DFT results

vdW-DF2 predicts that Y₂Si₃ (yttrium silicide) (Fdd2) has a DOS within ~0.2 eV of E_F of 0.415 states/eV per atom. LDA predicts that MgCdS₂ (magnesium cadmium sulfide) (R3m) has a theoretical E_gap of 1.81 eV. LDA predicts that TaAlB (tantalum aluminum boride) (Cmcm) has a volume per atom of 12.1 Å^3/atom. GGA-PBEsol predicts that ZnSc₂Zr intermetallic (P4/mmm) (remark: without LO-TO splitting) has a highest phonon wavenumber at q = 0 (without LO–TO splitting) of 206 cm⁻¹.